Calculated properties

[HSE06-D3(BJ)//r2SCAN+rVV10 with a ωB97M-V cluster correction] α-cristobalite SiO2(101) with 4.9 single silanols per nm², reaction O-SiHCl2* + N2O → O-SiCl2(OH)* + N2 (oxidant's insertion; following O-H* + SiHCl3 → O-SiHCl2* + HCl; the grafted Si is bonded to one O of the surface), 1.63 nm² cell (remark: not checked against measurements): binding energy of the reactant to the surface (negative if bound) = -0.26 eV, reaction energy after byproduct desorption, relative to the separated reactants = -4.43 eV, net energy change for adsorption plus surface reaction, starting from separated reactants and excluding product desorption = -4.56 eV, desorption energy E_des of the gaseous product = 0.12 eV
[HSE06-D3(BJ)//r2SCAN+rVV10 with a ωB97M-V cluster correction] Ge(100)-(2×1), with one SH and one H on each dimer, and every SH on the same side of the row, etch step (*Ge)2(*GeH)Ge(SH) + HF(g) → (*Ge)2(*GeH)GeF + H2S(g) (HF replacing SH), at the Ge that starts bonded to S at 2.27, Ge at 2.45, Ge at 2.46 and Ge at 2.51 Å, whose 2.27 Å bond breaks, 1.28 nm² cell (remark: not checked against measurements): adsorption energy ΔE_ads of the unreacted species (more negative = more strongly bound) = -0.41 eV, reaction energy ΔEr (free reactants → free products) = 0.19 eV, energy of reaction from infinitely separated reactants to surface-bound products prior to desorption = -0.12 eV, desorption energy of the gas-phase product = 0.30 eV
[rev-vdW-DF2//r2SCAN+rVV10] H-passivated Si(111), reaction CH3(g) + H* → CH4(g) (abstraction by a radical) at a surface Si atom, 1.15 nm² cell (remark: not checked against measurements): E_ads of the unreacted molecule (negative = bound) = -0.11 eV, net reaction energy including product desorption, from separated reactants to separated products = -1.32 eV, E_rxn with the gaseous product still adsorbed, relative to the separated reactants = -1.41 eV, E_des of the gaseous product = 0.10 eV